DFT-HSE06 gives Ga4Fe [P4/mmm, tetragonal] (remark: doubtful) an ω_max(Γ) of the simulation cell of 245.4 cm^-1.
SevenNet-0 (machine-learned potential) gives BiSnAg [P-43m, cubic] an ω_max(Γ) of the simulation cell of 115.8 cm^-1 and an energy difference ΔE with respect to the F-43m ordered configuration of -4.401 meV per atom.
SevenNet-l3i5 (machine-learned potential) gives TaGaF3 [Pm-3m] an ω_max(Γ) of the simulation cell of 391.6 cm^-1.
DFT-PBEsol predicts that HgK2SiTe4 [P42/mcm, tetragonal] (ordered P-42m structure with 0% unlike-atom pairs) has an ω_max(Γ) of the simulation cell of 381.6 cm^-1 and an energy difference ΔE with respect to the I-42m ordered configuration of 53.55 meV per atom.
PET-OMat-S (machine-learned potential) predicts that BiSb3Te6 [C2/m, monoclinic] (ordered C2/m structure with 47% unlike-atom pairs) has an ω_max(Γ) of the simulation cell of 139.4 cm^-1 and an energy difference ΔE with respect to the Imm2 ordered configuration of 6.096 meV per atom.
MACE-MPA-0 (machine-learned potential) gives AgGa6Sn [Amm2] an ω_max(Γ) of the simulation cell of 136.4 cm^-1.
MACE-MPA-0 (machine-learned potential) gives UPd2Pb2 [I4/mmm] (remark: doubtful: it relaxed to a cell whose proportions differ from the given one's by over 8%) an ω_max(Γ) of the simulation cell of 154.5 cm^-1.
DFT-HSE06 predicts that Cr2As [Fm-3m, cubic] (remark: not the ground state; doubtful) has an ω_max(Γ) of the simulation cell of 198.2 cm^-1.
PET-OMAD-S (machine-learned potential) predicts that AuAgCa2As2 [Amm2, orthorhombic] has an ω_max(Γ) of the simulation cell of 223.7 cm^-1 and an energy difference ΔE with respect to the P-6m2 ordered configuration of 2.323 meV per atom.
DFT-PBEsol predicts that GaCdCuS3 [Cc, monoclinic] (ordered P1 structure with 71% unlike-atom pairs) has an ω_max(Γ) of the simulation cell of 365.2 cm^-1 and an energy difference ΔE with respect to the Cm ordered configuration of 1.517 meV per atom.
PET-OMat-S (machine-learned potential) predicts that CdPb3Se4 [I4/mmm, tetragonal] (I4/mmm-type ordering) has an ω_max(Γ) of the simulation cell of 148.4 cm^-1 and an energy difference ΔE with respect to the P4/mmm ordered configuration of 2.915 meV per atom.
PET-OMat-S (machine-learned potential) predicts that SnNbTi2 [P42/mmc, tetragonal] has an ω_max(Γ) of the simulation cell of 286.4 cm^-1.
DFT-PBEsol gives VMg2O3 [C2/m, monoclinic] an ω_max(Γ) of the simulation cell of 648.2 cm^-1 and a largest local spin magnetic moment μ_spin of 2.005 μ_B.
PET-OMAD-S+D3(BJ) (machine-learned potential) predicts that Li2HgSnS2Te2 [Ama2] has an ω_max(Γ) of the simulation cell of 411.9 cm^-1 and an energy difference ΔE with respect to the Fmm2 ordered configuration of 76.78 meV per atom.
SevenNet-0 (machine-learned potential) predicts that NbAu3Te4 [Imm2, orthorhombic] has an ω_max(Γ) of the simulation cell of 196.3 cm^-1 and an energy difference ΔE with respect to the P-43m ordered configuration of 86.74 meV per atom.
MACE-MPA-0 (machine-learned potential) gives MnO [R-3m, rhombohedral] (-3.6% (0001) biaxial strain, out-of-plane dimension fixed) an ω_max(Γ) of the simulation cell of 479.5 cm^-1.